Computed values

Formula & Symmetry & Case & Method & Calculated direct gap E_g,dir [eV] \\
\hline
tetragonal In₂PBi & I4̄2d & (110) surface plane, slab thickness = 4.5 Å & HISS+SOC & 1.875 \\